DFT results

We ran GGA-PBE on ScTaNb2Mn2 in Imm2 (remark: doubtful: it includes the strain energy of another functional's geometry) and found that its ΔE_f is 0.00 eV atom⁻¹.

When monoclinic Mg2C2O3Se3 in C2 is calculated with GGA-PBE, the G_H is 7.32 GPa, the aggregate Young's modulus Y (VRH) is 20.34 GPa, the VRH Poisson's ratio is 0.389, the speed of sound (longitudinal, polycrystalline) is 3.734 km s⁻¹ and the transverse sound velocity v_t of the polycrystalline aggregate is 1.593 km s⁻¹.

We ran r²SCAN+D3(BJ) on orthorhombic NbW3Se8 in Pmm2 (-2% uniaxial strain along [100]) and found that its mean atomic volume is 20.6 Å^3/atom.

When orthorhombic Al3As2Sb in Imm2 (+1% biaxial strain in the (001) plane) is calculated with SevenNet-l3i5 (machine-learned potential), the mean atomic volume is 26.3 Å^3/atom.

When tetragonal CoCuAl2 in P4/mmm (at 7.5 GPa) is calculated with GGA-PBEsol, the a-axis lattice constant is 2.807 Å, the c-axis length is 5.860 Å, the density is 6.345 g/cm3, the ⟨d_NN⟩ is 2.444 Å, the shortest Al–neighbor distance in the first coordination shell is 2.420 Å and the longest Al–neighbour distance in the first coordination sphere is 2.807 Å.

When orthorhombic SnGeTe2 in Pmn2_1 (at 4 GPa) is calculated with rev-vdW-DF2, the total density of states (TDOS) at E_F is 0.072 states/eV per atom.

We ran MACE-MPA-0 (machine-learned potential) on AgAuSn in I4/mmm and found that its mean atomic volume is 21.2 Å^3/atom.

We ran MACE-MPA-0+D3(BJ) (machine-learned potential) on tetragonal Zn4GeSi3As8 in P-4 and found that its G_H is 29.93 GPa, its aggregate Young's modulus Y (VRH) is 79.41 GPa, its elastic constant C11 is 104.8 GPa, its elastic constant C12 is 64.92 GPa, its elastic constant C13 is 64.23 GPa and its elastic constant C33 is 92.10 GPa.